First-principles data

Within r²SCAN+rVV10, the reaction SiCl4 → SiCl3* + Cl* on amorphous HfO2 with 6.7×10¹⁴ OH/cm² (surface cell area 1.19 nm²) (remark: one patch of a glass that a learned potential made) is found to have a q_B(reacting Hf, TS) from Bader charge analysis of 2.72 e, a q_B(reacting O, TS) from Bader charge analysis of -1.42 e, a q_B(reacting Si, TS) from Bader charge analysis of 3.12 e and a q_B(reacting Cl, TS) from Bader charge analysis of -0.75 e.

Within transition-state theory on rev-vdW-DF2//r²SCAN+rVV10, bis(tert-butylimido)bis(dimethylamido)molybdenum adsorbed on a full inhibitor layer of butanethiol (bound by BuSH → C4H9S* + ½ H2; 6.1 per nm²), less one molecule per cell, on bare W(110) (1.48 nm² cell, gas at 10 Pa) (remark: not checked against measurements; the reference layer relaxed to a lower form; with estimated vibrations) is found to have a log10 θ_eq of the intact molecule at 250 °C, neglecting reactions of -10.2.

Within r²SCAN+rVV10, the reaction NiCp2 → Ni(C5H5)* + C5H5* (NiCp2 = bis(cyclopentadienyl)nickel) at a full inhibitor layer of aniline (bound by aniline → C6H6N* + ½ H2; 1.9 per nm²), less one molecule per cell, on clean Ru(0001) (surface cell area 1.57 nm²) (remark: not checked against measurements) is found to have a reaction energy from the separated reactants to the adsorbed products of -4.09 eV.

Within transition-state theory on optB88-vdW//r²SCAN+rVV10, dimethylbis(methylcyclopentadienyl)hafnium adsorbed on a full inhibitor layer of butanethiol (bound by BuSH → C4H9S* + ½ H2; 6.1 per nm²), less one molecule per cell, on clean Cu(111) (surface cell area 1.48 nm²) (remark: not checked against measurements; with estimated vibrations) is found to have a log10 of the molecular desorption rate constant in s⁻¹ at 150 °C of 8.8, a log10 of the molecular desorption rate constant in s⁻¹ at 250 °C of 10.6 and a log10 of the molecular desorption rate constant in s⁻¹ at 350 °C of 11.9.

Within optB88-vdW//r²SCAN+rVV10, the reaction O-H* + Ru(tmm)(CO)3 → O-Ru(CO)3(tmm·H)* (Ru(tmm)(CO)3 = tricarbonyl(trimethylenemethane)ruthenium) at a full inhibitor layer of 1,3-diisopropylimidazol-2-ylidene (bound by IiPr + H* → C9H17N2*; 0.7 per nm²) on amorphous SiO2 with 4.1×10¹⁴ OH/cm² (surface cell area 1.45 nm²) (remark: not checked against measurements; one patch of a glass that a learned potential made; the slab has a lower form) is found to have an energy of the transition state with respect to the separated reactants of 0.17 eV, an activation energy from the adsorbed state of 1.05 eV, a change in transition-state energy due to the inhibitor (inhibited − uninhibited, most favorable site on each) of 0.27 eV and a reaction energy from the separated reactants to the adsorbed products of -1.02 eV.

Within rev-vdW-DF2//r²SCAN+rVV10, the reaction MoCl5 → MoCl4* + Cl* at a full inhibitor layer of octylphosphonic acid (bound by OctPO3H2 → PC8H18O3* + ½ H2; 5.0 per nm²) on bare TiN(100) slab (surface cell area 1.78 nm²) (remark: not checked against measurements; an unconfirmed saddle) is found to have an energy of the transition state with respect to the separated reactants of 0.44 eV and a change in transition-state energy due to the inhibitor (inhibited − uninhibited, most favorable site on each) of 5.27 eV.

H2 adsorbed on a full inhibitor layer of butyltrihydroxysilane (bound by Si(nBu)(OH)3 + OH* → SiC4H11O3* + H2O; 3.6 per nm²) on amorphous Al2O3 with 7.2×10¹⁴ OH/cm² (surface cell area 1.11 nm²) was studied in r²SCAN+rVV10 (remark: one patch of a glass that a learned potential made; the slab has a lower form), where its shortest H_mol···H_surf contact equals 2.52 Å and its net Bader charge on the adsorbed molecule equals 0.00 e.

The reaction MoO2Cl2 → MoO2Cl* + Cl* on Ge(100)-(2×1), with one H on each dimer atom (1.28 nm² cell, gas at 10 Pa) was studied in transition-state theory on HSE06-D3(BJ)//r²SCAN+rVV10 (remark: r2SCAN+rVV10 missed its lab check on sticking probabilities; a lower path may exist; with estimated vibrations), where its log10 of the first-order rate constant for reaction of the adsorbed species, in s⁻¹, at 250 °C equals -5.0.